Crystal	System	Functional	Remark	¹¹⁵In C_Q [MHz]	Asymmetry ηQ of the quadrupole coupling tensor
amorphous In-Ga-Zn oxide (In:Ga:Zn = 2:1:3)	In atom (neighbours O at 2.05, 2.17, 2.20, 2.22 and 2.26 Å; nearest metal Zn at 3.29 Å; 2.57 Å from the defect) at interstitial H (charge +1; as a hydroxyl; nearest metals In at 2.5 Å, In at 2.6 Å, Ga at 2.6 Å, Zn at 2.7 Å and In at 2.7 Å)	LAK on r2SCAN geometries	such values missed their lab check, which had only other elements; a learned potential made the glass	-254	0.85